Simulation summary

Formula, Symmetry, System, Theory, Electron affinity [eV]
In₂Al₃P₄Sb(010) slab, Cm, 4.1 Å film, HSE06, 3.40